1. adsorbate-free Si(100) with tilted dimers in a p(2×2) arrangement, band of the C-H stretch of CH2 bonded to C and N (the higher in wavenumber of 2 such; 2 modes per cell) at the reacting site after the step Hf(NEtMe)4 → Hf(NEtMe)3* + NEtMe*, 1.2 nm² cell: r2SCAN+rVV10 (remark: the product may have lower forms) intensity-weighted band center in the harmonic approximation 3023 cm-1, anharmonicity-corrected wavenumber (Morse model) 2887 cm-1, harmonic freq. (deuterated, H → D) 2233 cm-1
2. α-quartz SiO2 in P3221, B on Si's site next to Ga on Si's site, charge -1, C1 symmetry, local vibrational mode: the only one, in a phonon gap: HSE06 at r2SCAN's lattice (remark: its lab check passed, but had no case like this; may lie within the host's longitudinal optical band) ν$_{harm}$ 934 cm-1
3. monoclinic hafnium dioxide in P2$_{1}$/c, $\mathrm{C_{O}}$-$\mathrm{Si_{Hf}}$ complex, charge -2, at a 4-fold site of O, C1 symmetry, local vibrational mode: the highest of 2, mainly a stretch of O-Si: HSE06 at r2SCAN's lattice (remark: its lab check passed, but had no case like this) ν$_{harm}$ 905 cm-1